First-principles data

formula, space group, system, theory, remark, result
triclinic Sr14Nb6O29, P1, "Sr vacancy (V_Sr), Wyckoff site 1a, x = 0.62, y = 0.88, z = 0.24", r2SCAN with HSE06 band edges, "The perfect crystal gains by a distortion that a defect or a carrier set off in another calculation, so it is probably unstable at 0 K, and these numbers are for the undistorted form", emission width at 300 K (electron capture at charge -1) 0.81 eV
Gd3Bi0.75Sb0.25O3, C2/m, random alloy, r2SCAN, -, mixing energy 0.2 meV/atom; interaction parameter 0.009 eV per shared site; net spin moment 0.00 μB/atom; density 8.58 g/cm³; volume above Vegard's law 0.0 %